Calculated properties

Task: estimate the HSE06 on r2SCAN geometries result for the inclusion of four cubically stacked layers on (0001) in ZnO [P63mc] (both faces together, repeated every 52 Å) (remark: not checked against measurements).
Answer: computed decrease in band gap 0.154 eV, valence band maximum relative to that of the perfect crystal 0.085 eV, conduction band offset relative to the perfect crystal (positive upward) -0.069 eV and computed band gap of the perfect crystal 2.544 eV

Task: estimate the TASK on r2SCAN geometries result for the IDB* inversion domain boundary on (10-10) in CdS [P63mc, hexagonal] (εzz = +3% (z ∥ plane normal), enthalpy at the corresponding fixed σzz, repeat distance 30 Å) (remark: not checked against measurements; a shift away from the gap comes only from the repetition).
Answer: computed decrease in band gap -0.009 eV, valence band maximum relative to that of the perfect crystal 0.008 eV and conduction band offset relative to the perfect crystal (positive upward) 0.018 eV

Q: What does TASK on r2SCAN geometries give for the intrinsic stacking fault on (111) in AlSb [F-43m] (under 3% tensile strain along the plane's normal, counting the work against that constant stress, repeated every 51 Å) (remark: not checked against measurements; a shift away from the gap comes only from the repetition)?
A: The computed decrease in band gap is 0.008 eV, the valence band maximum relative to that of the perfect crystal is 0.018 eV and the conduction band offset relative to the perfect crystal (positive upward) is 0.010 eV.

Q: What does TASK on r2SCAN geometries give for the IDB* inversion domain boundary on (11-20) in BeO [P63mc, hexagonal] (spacing between periodic images d = 30 Å) (remark: not checked against measurements; a shift away from the gap comes only from the repetition)?
A: The computed decrease in band gap is 0.057 eV, the valence band maximum relative to that of the perfect crystal is 0.058 eV and the conduction band offset relative to the perfect crystal (positive upward) is 0.001 eV.